Computed values

Calculations on a 2D form of monoclinic Tl$_2$ReBr$_6$ in C2/m, No. 12 (1L) with SCAN (remark: not the ground state) yield a hole mass (harmonic mean over directions) of 1.630 m_e and a largest spin moment on one atom of 2.401 μB.
Calculations on a 2D form of monoclinic GaS in C2/m, No. 12 (thickness of 2 layers) with DFT (LDA) yield a hole mass (harmonic mean over directions) of 1.665 m_e.
With DFT-r2SCAN, we obtain for triclinic CaPb$_2$O$_5$ in P-1, No. 2 (remark: doubtful) a hole mass (harmonic mean over directions) of 1.804 m_e.
With DFT (LDA), we obtain for CsKMg2As2 in P4mm a hole mass (harmonic mean over directions) of 0.590 m_e.
With r2SCAN+rVV10, we obtain for rhombohedral NaBa$_3$SrTa$_3$O$_{12}$ in R-3m, No. 166 (remark: doubtful) a hole mass (harmonic mean over directions) of 3.580 m_e.
Calculations on BeZn4S5 in R3m with DFT-PBEsol yield a hole mass (harmonic mean over directions) of 0.417 m_e, a shear modulus (Hill average) of 37.48 GPa, a Young's modulus (Hill average) of 97.53 GPa, an elastic constant C11 of 136.8 GPa and an elastic constant C12 of 55.70 GPa.
Calculations on KSrCaBiO5 in Imm2 with r2SCAN+D4 (remark: doubtful) yield a hole mass (harmonic mean over directions) of 2.357 m_e.
With optB88-vdW, we obtain for a 2D form of monoclinic AsSe$_2$ in C2/m, No. 12 (thickness of 3 layers) a hole mass (harmonic mean over directions) of 0.196 m_e.
With DFT-r2SCAN, we obtain for triclinic Ru$_4$Sb$_3$AsS$_4$ in P1, No. 1 (remark: doubtful) a hole mass (harmonic mean over directions) of 0.696 m_e.
Calculations on a sheet of RhBr3 in C2/m (4 layers) with HISS (remark: doubtful) yield a hole mass (harmonic mean over directions) of 2.211 m_e.
With DFT-r2SCAN, we obtain for monoclinic Sr$_2$Bi$_2$O$_2$S$_3$ in C2/m, No. 12 a hole mass (harmonic mean over directions) of 0.552 m_e.
With optB88-vdW, we obtain for orthorhombic Sr$_3$SeTe$_2$ in Immm, No. 71 a hole mass (harmonic mean over directions) of 0.382 m_e.
Calculations on orthorhombic Cu$_4$CaCdSi$_2$Te$_8$ in Amm2, No. 38 with GAM yield a hole mass (harmonic mean over directions) of 0.233 m_e.
With r2SCAN+SOC, we obtain for BaPdTe in I41md a hole mass (harmonic mean over directions) of 0.263 m_e.
Calculations on tetragonal MgLi$_2$SiS$_4$ in I-42m, No. 121 with DFT-r2SCAN yield a hole mass (harmonic mean over directions) of 1.502 m_e, a shear modulus (Hill average) of 21.26 GPa, a Young's modulus (Hill average) of 55.34 GPa, an elastic constant C11 of 71.14 GPa, an elastic constant C12 of 44.91 GPa and an elastic constant C13 of 34.36 GPa.
With DFT-PBEsol, we obtain for InGaAl8As8Sb2 in Pm a hole mass (harmonic mean over directions) of 0.232 m_e and an energy of mixing from InAl4As4Sb and GaAl4As4Sb in the R3m structure of -1.223 meV/atom.